DFT results

Calculations on HfO2 (Pca2₁) doped with Ti at 6.25% of the cation sublattice ((111)-oriented film at +2% biaxial strain, single Hf30Ti2O64 special quasirandom structure, lowest unconstrained polarization-switching path found for 32 formula units) with HSE06 on r²SCAN+rVV10 geometries yield a calculated band gap (at the transition state) of 4.58 eV.

Calculations on the elementary step SiBr2* + * → SiBr* + Br* on tetragonal MoSi2(112) with Si termination with RPBE//rev-vdW-DF2 (remark: not checked against measurements; the surface itself rearranges) yield a reaction energy at infinite separation of the adsorbed species of -0.43 eV.